- GdScGe (space group #139): PBEsol heat of formation -0.79 eV/atom
- SrAu4ZnIn (space group #119), (100)-oriented surface, film thickness 7.1 Å: r2SCAN electron work function 4.23 eV
- Nb4Mo (space group #87), (110)-oriented surface, film thickness 15.4 Å: LDA electron work function 3.39 eV
- HfTi2AlN (space group #63), (110)-oriented surface, film thickness 6.0 Å: HSE06 electron work function 3.53 eV
- BN (space group #216), Pt_B, 1/27 substitution: mBJ (remark: doubtful: differences from other cells or methods may come from unequal k-meshes, smearings or other settings) maximum local spin moment 1.312 μB
- TiPtSe4, Ta_Ti in a sheet, 1/6 substitution: PBEsol electron work function 4.65 eV
- La2IrPd (space group #225), Mn_Ir, 1/8 substitution: PBEsol density of states within about 0.4 eV of the Fermi energy 0.714 states/eV per atom, electron spin polarization in an energy window around E_F -10.88 %, total spin magnetic moment of the cell 3.246 μB, maximum local spin moment 3.816 μB
- La2PTe (space group #160): r²SCAN+rVV10 density of states within about 0.4 eV of the Fermi energy 0.495 states/eV per atom
- beta-Mn3Al9Si, Pb_Al (13-fold site), 1/18 substitution: LDA (remark: doubtful: the moment doesn't fit the electron count, so bands are partly filled on this k-mesh) total spin magnetic moment of the cell 6.249 μB, maximum local spin moment 1.171 μB
- KMnF3 (space group #11): PBEsol (remark: not the ground state) a 5.884 Å, b 8.343 Å, c-axis length 5.896 Å, ρ_calc 3.466 g/cc, mean nearest-neighbour distance 2.223 Å, β (conventional cell) 90.09 deg; vs measured: KMnF3 (perovskite, Pm-3m): density = 3.38 g/cm³ (X-ray density)
- MgAc2O4 (space group #139): SOGGA hole eff. mass (directional harmonic avg.) 1.501 m_0
- Hf3TiBr10I2 (space group #8): HSE06+D3(BJ) computed bandgap 0.72 eV
- CoNiCuAl3 (space group #99), Fe_Ni, 1/4 substitution: SevenNet-l3i5 (machine-learned potential) energy of substitution 0.32 eV
- Sr2PtH4 (space group #139), Rh_Pt, 1/5 substitution: HSE06 computed E_gap (HOMO-LUMO) 0.742 eV, total spin magnetic moment of the cell 0.999 μB, maximum local spin moment 0.934 μB
- YZnGeN3 (space group #9), neutral Va_N (next to 1 Ge, 2 Y and 1 Zn), cell size N_atoms = 36: SCAN+rVV10 computed largest energy gap near the Fermi level 1.251 eV, computed E_gap (HOMO-LUMO) 0.486 eV
- SrScAgSeTe2 (space group #63), (110)-oriented surface, film thickness 8.1 Å: r²SCAN+D3(BJ)-ATM CBM depth below vacuum 3.56 eV
- A15 Cr3Rh: vdW-DF3-opt1 density of states within about 0.4 eV of the Fermi energy 1.447 states/eV per atom
- PbSb2O6-type CaSb2O6 (space group P-31m): LDA heat of formation -2.08 eV/atom
- YRh6Si4 (space group #187), Pd_Rh (4-fold site), 1/18 substitution: OFR2 (remark: doubtful: it includes the strain energy of another functional's geometry) energy of substitution 0.15 eV
- Zr3GeO8 (space group I-42m), Sr substituting for Zr (8-fold site), 1 in 6: mBEEF (remark: doubtful: it includes the strain energy of another functional's geometry) energy of substitution 7.09 eV
- Sc3AsS2 (space group #164): PET-MAD-S 1.6 (machine-learned potential) B_0 90 GPa
- K3Na3BiSb (space group #8): PBEsol average distance from Bi to its 11 nearest neighbors 3.540 Å, average distance from Sb to its 11 nearest neighbors 3.513 Å
- LaScCu4 (space group #191), (10-10)-oriented surface, film thickness 3.7 Å: r2SCAN electron work function 4.28 eV
- Ta2Nb2MoSe10 (space group #8): SOGGA density of states within about 0.4 eV of the Fermi energy 0.575 states/eV per atom
- Nb2VAu2 (space group #139), Mo_V, 1/5 substitution: PBEsol density of states within about 0.4 eV of the Fermi energy 0.689 states/eV per atom
- LaY3Te4 (space group Cmmm), neutral Y vacancy (site 2 of 2), 32-atom cell, from the pure elements: r2SCAN defect formation enthalpy ΔH_f 0.18 eV
- MnRu5Ga4 (space group P4/mmm): PBEsol volume per atom 13.2 Å3/atom
- orthorhombic Cu2GeSe3, S_Se (next to 3 Cu and 1 Ge), 1/15 substitution: PBEsol (remark: doubtful: it relaxed to a cell whose proportions differ from the given one's by over 8%) energy of substitution -0.30 eV
- La6AgIn5 (space group #65), (010)-oriented surface, film thickness 8.2 Å: PBEsol density of states within about 0.2 eV of the Fermi energy 1.249 states/eV per atom
- Tl2SeBr6 (space group #87), neutral Va_Tl, 36-atom simulation cell, with respect to the elemental phases: vdW-DF2 (remark: doubtful: it includes the strain energy of another functional's geometry) defect formation enthalpy ΔH_f 2.86 eV
- ScZr2Al (space group #123), Hf_Zr, 1/16 substitution: PBEsol density of states within about 0.4 eV of the Fermi energy 0.942 states/eV per atom
- NbW2Mo3 (space group #65), (010)-oriented surface, film thickness 19.0 Å: r²SCAN+D3(BJ)-ATM electron work function 3.85 eV